Computed values

4H-silicon carbide, germanium atom occupying a silicon lattice site next to a vacancy on the silicon sublattice, hh configuration (hexagonal Si site + hexagonal Si site), total magnetic moment 2 μB for q = 0 and 3 μB for q = -1, metastable configuration for q = 0 / DD-r²SCAN (remark: the same atoms are lower as another defect; may be a broken-symmetry spin state; the pair isn't bound at some charges) / mass-weighted displacement ΔQ between the charge states (0/-1): 0.66 amu^½ Å / largest displacement of an atom between the charge states (0/-1): 0.06 Å